DFT results

formula & symmetry & method & remark & magnetic moment [μB/atom] \\
\hline
NaMnH3 & Pm-3m & DFT-PBE & not the ground state & 0.00 \\